formula & symmetry & case & method & formation energy E_f [eV] \\
\hline
Mg4La2IrCu & #38 & neutral vacancy on the Mg sublattice (next to 2 Cu, 1 Ir, 5 La and 4 Mg), 24-atom cell, μi = μi(pure element) & DFT (r2SCAN) & 1.55 \\